the gas-phase ligand exchange NbCl5 + GeH4 → NbHCl4 + GeH3Cl by ωB97M-V//ωB97X-D3(BJ) (remark: not checked against measurements) → molar reaction enthalpy ΔrH at T = 298 K 28.1 kJ/mol, reaction Gibbs energy ΔrG at 100 °C and 1 bar 17.2 kJ/mol, reaction Gibbs energy ΔrG at 200 °C and 1 bar 14.0 kJ/mol, reaction Gibbs energy ΔrG at 300 °C and 1 bar 10.8 kJ/mol, reaction Gibbs energy ΔrG at 400 °C and 1 bar 7.6 kJ/mol
gas-phase GeH4 activation by RhH(CO)3 through oxidative addition to yield RhH2(GeH3)(CO)3 by r²SCAN-D4//ωB97X-D3(BJ) (remark: the same calculation in ωB97M-V missed its lab check on transition metals' reaction enthalpies) → molar reaction enthalpy ΔrH at T = 298 K -68.8 kJ/mol
gas-phase formation of MoClI3 and HI from MoI4 and HCl by protonolysis by PBE0-D3(BJ)//ωB97X-D3(BJ) (remark: the same calculation in ωB97M-V missed its lab check on transition metals' reaction enthalpies) → molar reaction enthalpy ΔrH at T = 298 K 11.1 kJ/mol
ligand redistribution Ga(CH3)F2(g) + Al(CH3)3(g) → Ga(CH3)2F(g) + Al(CH3)2F(g) by PBE0-D3(BJ)//ωB97X-D3(BJ) (remark: not checked against measurements) → molar reaction enthalpy ΔrH at T = 298 K -96.7 kJ/mol
gas-phase formation of Sn(NH2)4 and CH4 from Sn(CH3)(NH2)3 and NH3 by protonolysis by r²SCAN-D4//ωB97X-D3(BJ) → molar reaction enthalpy ΔrH at T = 298 K -26.5 kJ/mol
the gas-phase ligand exchange SiH(N(CH3)2)3 + Si2H6 → SiH2(N(CH3)2)2 + CH3N(CH3)SiH2SiH3 by PW6B95-D3(BJ)//ωB97X-D3(BJ) (remark: not checked against measurements) → molar reaction enthalpy ΔrH at T = 298 K 28.9 kJ/mol
gas-phase abstraction Sc(Me-amd)3 + CH3 → Sc(CH3NC(CH3)NCH2)(Me-amd)2 + CH4, Me-amd: N,N'-dimethylacetamidinate by ωB97M-V//ωB97X-D3(BJ) (remark: this method missed its lab check on transition metals' reaction enthalpies) → molar reaction enthalpy ΔrH at T = 298 K -81.9 kJ/mol, reaction Gibbs energy ΔrG at 100 °C and 1 bar -80.7 kJ/mol, reaction Gibbs energy ΔrG at 200 °C and 1 bar -80.7 kJ/mol, reaction Gibbs energy ΔrG at 300 °C and 1 bar -80.8 kJ/mol, reaction Gibbs energy ΔrG at 400 °C and 1 bar -80.9 kJ/mol
ligand redistribution TiHF3(g) + AlH3(g) → TiH2F2(g) + AlH2F(g) by PW6B95-D3(BJ)//ωB97X-D3(BJ) (remark: not checked against measurements) → molar reaction enthalpy ΔrH at T = 298 K 29.0 kJ/mol
gas-phase reaction HfCpCl3 + Si(OH)(NH2)3 → Hf(OSi(NH2)3)CpCl2 + HCl, second reactant: a molecular model of a silanol on nitride; surface modeled: silicon nitride by r²SCAN-D4//ωB97X-D3(BJ) (remark: not checked against measurements; the new group bends back onto the metal, which a surface may not allow) → molar reaction enthalpy ΔrH at T = 298 K -15.0 kJ/mol
gas-phase reaction Rh(C5H4CH3)(C6H8) + CH3OH → Rh(CH3O)(C6H8) + C5H5CH3, MeCpH: 1-methylcyclopentadiene, chd: 1,3-cyclohexadiene by PW6B95-D3(BJ)//ωB97X-D3(BJ) (remark: the same calculation in ωB97M-V missed its lab check on transition metals' reaction enthalpies) → molar reaction enthalpy ΔrH at T = 298 K 176.0 kJ/mol
vapor-phase reaction of Mo(CH2CHCH2)4 with SiH3N(CH3)2 to form Mo(CH2CHCH2)3(N(CH3)2) and SiH3CH2CHCH2 by PBE0-D3(BJ)//ωB97X-D3(BJ) (remark: not checked against measurements) → molar reaction enthalpy ΔrH at T = 298 K 76.9 kJ/mol
reaction MoI4(g) + SiHCl3(g) → Mo(SiCl3)I3(g) + HI(g) by PBE0-D3(BJ)//ωB97X-D3(BJ) (remark: not checked against measurements) → molar reaction enthalpy ΔrH at T = 298 K 81.8 kJ/mol